HSE06 on r2SCAN geometries run on amorphous oxide with a metal composition of In:Ga:Zn = 2:1:2, O atom (bonded to 3 In and 1 Zn; 2.92 Å from the defect) at an O vacancy holding one H (charge -1; as H on metal; the missing O was bonded to 2 Ga and 1 Zn; nearest metals Zn at 1.7 Å, Ga at 1.8 Å, Ga at 2.6 Å, Zn at 2.9 Å and In at 3.2 Å) (remark: such values missed their lab check; a learned potential made the glass; it may ionize in a larger cell; metals trap two of the electrons, and in HSE06 such forms are almost never as stable as charge +1; includes a lasting rearrangement of the glass) finished: ¹⁷O QCC (C_Q) = 4.28 MHz
HSE06 on r2SCAN geometries run on amorphous InGaZnO4 (cooled at 270 K/ps), O atom (bonded to 3 In; 2.87 Å from the defect) at an O vacancy holding one H (charge +1; as H on metal; the missing O was bonded to 1 In, 1 Ga and 2 Zn; nearest metals Ga at 1.9 Å, Zn at 2.4 Å, Zn at 2.5 Å, In at 2.8 Å and Ga at 3.3 Å) (remark: such values missed their lab check; a learned potential made the glass) finished: ¹⁷O QCC (C_Q) = 4.00 MHz
LAK on r2SCAN geometries run on amorphous oxide with a metal composition of In:Ga:Zn = 3:1:1, O atom (neighbours In at 2.03 Å (which has 5 O), In at 2.04 Å (4 O), In at 2.15 Å (6 O); 2.81 Å from the defect) at an O vacancy holding one H (charge -1; as H on metal; the missing O was bonded to 3 In and 1 Ga; nearest metals Ga at 1.7 Å, In at 2.4 Å, In at 2.6 Å, In at 2.9 Å and In at 3.4 Å) (remark: such values missed their lab check; a learned potential made the glass; it may ionize in a larger cell; metals trap two of the electrons, and in HSE06 such forms are almost never as stable as charge +1; includes a lasting rearrangement of the glass; the sign means little, as η is near 1) finished: ¹⁷O QCC (C_Q) = -2.95 MHz, quadrupolar asymmetry = 0.85
LAK on r2SCAN geometries run on amorphous oxide with a metal composition of In:Ga:Zn = 1:2:1, O atom (bonded to 1 In and 2 Ga at 1.86 to 2.15 Å), non-defective cell, melt-quench realization 4 (remark: such values missed their lab check; a learned potential made the glass) finished: ¹⁷O QCC (C_Q) = 4.54 MHz
LAK on r2SCAN geometries run on Ga-Zn-O in the amorphous phase (Ga:Zn at. ratio 1:2), O atom (bonded to 1 Ga and 2 Zn; 2.76 Å from the defect) at interstitial H (charge -1; as H on metal; nearest metals Zn at 1.7 Å, Zn at 1.7 Å, Zn at 2.8 Å, Ga at 2.8 Å and Zn at 3.1 Å) (remark: such values missed their lab check; a learned potential made the glass; usually not the lowest form at this charge; the sign means little, as η is near 1) finished: ¹⁷O QCC (C_Q) = 3.60 MHz
r²SCAN run on amorphous oxide with a metal composition of In:Ga:Zn = 5:1:6, O atom (bonded to 4 In; 3.41 Å from the defect) at an O vacancy (charge 0; the missing O was bonded to 3 In and 1 Zn; nearest metals In at 1.5 Å, Zn at 1.8 Å, In at 2.3 Å, In at 2.9 Å and Zn at 3.3 Å) (remark: such values missed their lab check; a learned potential made the glass) finished: ¹⁷O QCC (C_Q) = -1.58 MHz, quadrupolar asymmetry = 0.87
HSE06 on r2SCAN geometries run on amorphous In-Ga-Zn oxide (In:Ga:Zn = 2:2:1), O atom (bonded to 2 In, 1 Ga and 1 Zn at 1.90 to 2.63 Å), defect-free, quenched sample 6 (remark: such values missed their lab check; a learned potential made the glass) finished: ¹⁷O QCC (C_Q) = 4.40 MHz
r²SCAN run on amorphous oxide with a metal composition of In:Ga:Zn = 4:2:3, O atom (bonded to 2 In and 1 Ga at 1.83 to 2.18 Å), non-defective cell, melt-quench realization 2 (remark: such values missed their lab check; a learned potential made the glass; the sign means little, as η is near 1) finished: ¹⁷O QCC (C_Q) = -5.26 MHz, quadrupolar asymmetry = 0.98
LAK on r2SCAN geometries run on amorphous oxide with a metal composition of In:Ga:Zn = 2:1:1, O atom (bonded to 1 In, 1 Ga and 2 Zn; 3.27 Å from the defect) at an O vacancy holding one H (charge +1; as H on metal; the missing O was bonded to 1 In, 1 Ga and 1 Zn; nearest metals Ga at 1.8 Å, In at 2.3 Å, Zn at 2.6 Å, Ga at 3.3 Å and Zn at 3.5 Å) (remark: such values missed their lab check; a learned potential made the glass) finished: ¹⁷O QCC (C_Q) = 3.41 MHz
HSE06 on r2SCAN geometries run on amorphous In-Ga-Zn oxide (In:Ga:Zn = 1:3:2), O atom (bonded to 1 In and 2 Ga; 3.24 Å from the defect) at an O vacancy (charge 0; the missing O was bonded to 2 In and 1 Ga; nearest metals In at 1.6 Å, Ga at 1.9 Å, In at 2.0 Å, Ga at 3.2 Å and Ga at 3.2 Å) (remark: such values missed their lab check; a learned potential made the glass) finished: ¹⁷O QCC (C_Q) = 5.65 MHz
LAK on r2SCAN geometries run on amorphous Ga-Zn oxide (Ga:Zn = 5:1), O atom (bonded to 2 Ga and 1 Zn; 2.63 Å from the defect) at an O vacancy holding one H (charge -1; as H on metal; the missing O was bonded to 3 Ga; nearest metals Ga at 1.6 Å, Ga at 1.8 Å, Ga at 2.1 Å, Ga at 3.4 Å and Ga at 3.4 Å) (remark: such values missed their lab check; a learned potential made the glass; metals trap two of the electrons, and in HSE06 such forms are almost never as stable as charge +1) finished: ¹⁷O QCC (C_Q) = 3.90 MHz
LAK on r2SCAN geometries run on amorphous In-Ga-Zn oxide (In:Ga:Zn = 3:1:2), O atom (bonded to 3 In and 1 Zn at 2.09 to 2.31 Å), defect-free, quenched sample 7 (remark: such values missed their lab check; a learned potential made the glass) finished: ¹⁷O QCC (C_Q) = -2.08 MHz
HSE06 on r2SCAN geometries run on amorphous Ga-Zn oxide (Ga:Zn = 1:1), O atom (bonded to 1 Ga and 2 Zn; 3.70 Å from the defect) at interstitial H (charge -1; as H on metal; nearest metals Zn at 1.7 Å, Zn at 1.8 Å, Ga at 2.5 Å, Zn at 3.1 Å and Ga at 3.3 Å) (remark: such values missed their lab check; a learned potential made the glass; usually not the lowest form at this charge) finished: ¹⁷O QCC (C_Q) = 3.88 MHz
LAK on r2SCAN geometries run on In-Ga-O in the amorphous phase (In:Ga at. ratio 1:2), O atom (bonded to 3 In; to 2 In and 1 Ga without the defect; 1.81 Å from the defect) at an O vacancy (charge +2; the missing O was bonded to 4 In; nearest metals In at 2.0 Å, In at 2.2 Å, In at 2.5 Å, Ga at 3.2 Å and In at 3.5 Å) (remark: such values missed their lab check; a learned potential made the glass; includes a lasting rearrangement of the glass) finished: ¹⁷O QCC (C_Q) = 2.77 MHz
LAK on r2SCAN geometries run on non-crystalline Ga2O3, O atom (bonded to 3 Ga at 1.85 to 1.95 Å), non-defective cell, melt-quench realization 2 (remark: such values missed their lab check; a learned potential made the glass) finished: ¹⁷O QCC (C_Q) = 4.22 MHz
HSE06 on r2SCAN geometries run on amorphous oxide with a metal composition of In:Ga:Zn = 5:1:3, O atom (neighbours Ga at 1.86 Å (which has 4 O), Zn at 1.99 Å (4 O), In at 2.20 Å (6 O), In at 2.22 Å (5 O); 3.96 Å from the defect) at an O vacancy holding one H (charge +1; as H on metal; the missing O was bonded to 3 In and 1 Zn; nearest metals In at 2.0 Å, In at 2.2 Å, Zn at 2.2 Å, In at 2.7 Å and In at 3.5 Å) (remark: such values missed their lab check; a learned potential made the glass) finished: ¹⁷O QCC (C_Q) = -3.27 MHz, quadrupolar asymmetry = 0.25